Within DFT-r2SCAN, ZnMgFe<sub>4</sub>Mn<sub>2</sub>N<sub>2</sub> [I4/mmm] is found to have a Poisson's ratio (Hill) of 0.328, a polycrystalline longitudinal sound velocity of 6.231 km/s, a transverse acoustic velocity v<sub>T</sub> in polycrystalline form of 3.153 km/s and a Debye temperature Θ<sub>D</sub> from the average sound velocity of 463.1 K.

The (0001) facet of Ni<sub>3</sub>Cu<sub>2</sub>Ge<sub>2</sub> [R-3m] (12.3 Å film) was studied in r2SCAN+rVV10, where its surface energy equals 1.47 J/m2.

Within DFT-r2SCAN, a neutral F interstitial defect in FeCa<sub>6</sub>N<sub>5</sub> [P6<sub>3</sub>/mcm] (24-atom cell, from the pure elements) is found to have an energy of formation of -4.48 eV.

A neutral missing Br atom in PbRb<sub>4</sub>Br<sub>6</sub> [R-3c] (44-atom cell) was studied in DFT-r2SCAN, where its M<sub>tot</sub> per cell equals 1 μB and its max. atomic spin moment m<sub>s</sub> equals 0.357 μB.

Within rev-vdW-DF2, the neutral W self-interstitial in 2H-WTe<sub>2</sub> [P6<sub>3</sub>/mmc] (24-atom cell) is found to have a theoretical energy of the lowest unoccupied state relative to the highest occupied state of 0.000 eV.

A neutral Sc-on-Ir antisite in ScTiIrNi [F-43m] (32-atom cell, from the pure elements) was studied in DFT-r2SCAN, where its energy of formation equals 3.39 eV.

The (10-11) surface of Ag2Cr2TiSe6 [P-31m] (8.3 Å film) was studied in DFT-PBEsol (remark: doubtful: the gap is so narrow that the bands may be crossed or inverted), where its theoretical E<sub>gap</sub> equals 0.08 eV.

The (110) surface of CoCuAl2 [Fm-3m] (8.2 Å film) was studied in DFT-PBEsol, where its vacuum work function equals 4.76 eV.

Within DFT-PBEsol, the (100) facet of Cu<sub>3</sub>Pd<sub>2</sub>Y<sub>2</sub> [C2/m] (8.9 Å film) is found to have a theoretical E<sub>gap</sub> of 0.00 eV.

Within DFT-HSE06, Ga-site Mg (site 2 of 7) in AlGa<sub>7</sub>N<sub>8</sub> [P3m1] (3.57% Mg) is found to have a theoretical width of the largest electronic gap close to E<sub>F</sub> of 3.191 eV and a theoretical energy of the lowest unoccupied state relative to the highest occupied state of 0.000 eV.

The (100) surface of VMo [Pmmn] (9.2 Å film) was studied in DFT-HSE06, where its vacuum work function equals 4.08 eV.

The (100) surface of PtNi3 [I4/mmm] (9.0 Å film) was studied in DFT-PBEsol, where its theoretical E<sub>gap</sub> equals 0.00 eV.

Within DFT (LDA), the neutral Te self-interstitial in SnIn<sub>2</sub>CaTe<sub>4</sub> [P2/m] (32-atom cell, from the pure elements) (remark: doubtful: it includes the strain energy of another functional's geometry) is found to have an energy of formation of 0.81 eV.

Within DFT-r2SCAN, Au-site Pd in Sn<sub>4</sub>AuNi<sub>2</sub> [R-3m] (1 in 4) is found to have a lattice constant a of 4.214 Å, a cell length c of 26.67 Å, a ⟨d<sub>NN</sub>⟩ (dopant site, 8-fold coordination) of 2.753 Å and a ΔV<sub>atom</sub>/V<sub>atom</sub> of -0.823 %.

A neutral Ge-on-Si antisite in Hf<sub>4</sub>GeSi [I422] (24-atom cell) was studied in DFT-r2SCAN, where its electronic density of states near the Fermi level (within about 0.4 eV) equals 0.385 states/eV per atom.

Within DFT (LDA), the (100) facet of GaAu<sub>5</sub>Sr [I-4m2] (7.1 Å film) is found to have a vacuum work function of 4.75 eV.

Within DFT-HSE06, the (110) facet of CrMo<sub>4</sub> [I4/m] (4.9 Å film) (remark: doubtful: it includes the strain energy of another functional's geometry) is found to have a surface energy of 3.55 J/m2.

Within DFT-HSE06, Sn substituting for Hg in zinc-blende HgSe [F-43m] (1 in 16) is found to have a substitution energy E<sub>sub</sub> of 0.49 eV.

Within HISS, PtZn7 [Fm-3m] is found to have a bulk elastic modulus of 113 GPa.

The (110) facet of Pd<sub>4</sub>RhCa<sub>5</sub> [P4/mmm] (9.9 Å film) was studied in r2SCAN+rVV10, where its theoretical E<sub>gap</sub> equals 0.00 eV.

InAl<sub>5</sub>Sb<sub>6</sub> [P31m] was studied in DFT-r2SCAN, where its modulus of rigidity (Hill average) equals 30.12 GPa, its polycrystalline Young's modulus (Hill) equals 76.13 GPa, its mixing enthalpy with respect to P63mc InSb and P63mc AlSb equals 1.369 meV per atom, its Poisson's ratio (Hill) equals 0.264, its Vickers hardness (empirical model) equals 4.548 GPa and its polycrystalline longitudinal sound velocity equals 4.586 km/s.

Within DFT-r2SCAN, Sb substituting for P in CuPS3 [P42/mnm] (1 in 8) is found to have a lattice constant a of 5.333 Å, a cell length c of 15.11 Å, a ⟨d<sub>NN</sub>⟩ (dopant site, 4-fold coordination) of 2.376 Å and a ΔV<sub>atom</sub>/V<sub>atom</sub> of 1.913 %.

Within rSCAN, SnAl<sub>3</sub>Ni<sub>4</sub>RuLa<sub>6</sub> [P-6m2] is found to have an electronic density of states near the Fermi level (within about 0.4 eV) of 0.797 states/eV per atom.

Within PET-MAD-S 1.6 (machine-learned potential), the (100) facet of W<sub>8</sub>Nb<sub>2</sub>Ta [C2/m] (7.8 Å film) is found to have a surface energy of 3.39 J/m2.

Ag<sub>3</sub>CuY<sub>4</sub>Se<sub>8</sub> [P3m1] was studied in DFT-HSE06, where its V/N equals 25.7 A^3/atom.

A neutral Cu-on-Pd antisite (site 1 of 7) in BiCuPd<sub>14</sub> [Amm2] (32-atom cell, from the pure elements) was studied in DFT-r2SCAN, where its energy of formation equals -0.20 eV.

Within PET-OMat-S (machine-learned potential), the (010) facet of Al<sub>6</sub>Cu<sub>2</sub>NiPt [Cm] (6.2 Å film) is found to have a surface energy of 1.29 J/m2.

Within r2SCAN+rVV10, the (100) facet of PdMgSrGe<sub>2</sub> [I-4m2] (6.4 Å film) is found to have a surface energy of 1.24 J/m2.

Within DFT-HSE06, the (110) facet of Zn<sub>4</sub>Pd<sub>5</sub>Ta [P4/mmm] (6.0 Å film) is found to have a vacuum work function of 4.31 eV.

Within DD-r2SCANH, Al-site Pb in AlInZnTe<sub>4</sub> [I-4] (1 in 5) (remark: doubtful) is found to have a theoretical width of the largest electronic gap close to E<sub>F</sub> of 0.823 eV.

Within rVV10, Br substituting for Cl (3-fold site) in NaAgCl6 [P-1] (1 in 24) is found to have a substitution energy E<sub>sub</sub> of 0.16 eV.

Within DFT-r2SCAN, Hf-site Ag in tetragonal HfSrO<sub>3</sub> [I4/mcm] (1 in 6) (remark: doubtful: the moment doesn't fit the electron count, so bands are partly filled on this k-mesh) is found to have a M<sub>tot</sub> per cell of 0.876 μB and a max. atomic spin moment m<sub>s</sub> of 0.305 μB.